{"compound": "α-quartz SiO2", "space_group": "P3221", "system": "interstitial F next to interstitial H, charge -1, spin 1/2, about C1 symmetry, nucleus: O with 2 Si at 1.57 to 1.68 Å, 2.43 Å from the atom with the most spin", "method": "DD-PBE0 on HSE06 geometries", "remark": "this charge is never the stable one", "a_iso(¹⁷O) [MHz]": -8.76, "anisotropic ¹⁷O hyperfine coupling constant b (A∥ = a + 2b) [MHz]": -7.75, "electric quadrupole interaction constant eQV_zz/h of O-17 [MHz]": -5.39, "Voronoi spin population of the atom [electrons]": 0.040}
{"compound": "m-HfO2", "system": "Sn_Hf defect, charge -1, spin 1/2, about C1 symmetry, nucleus: O with 3 Hf at 2.11 to 2.20 Å and 1 Sn at 2.37 Å, 2.37 Å from the atom with the most spin", "method": "PBEsol on HSE06 geometries", "remark": "this charge is never the stable one", "a_iso(¹⁷O) [MHz]": -41.4, "anisotropic ¹⁷O hyperfine coupling constant b (A∥ = a + 2b) [MHz]": -6.69, "electric quadrupole interaction constant eQV_zz/h of O-17 [MHz]": -0.90, "Voronoi spin population of the atom [electrons]": 0.059}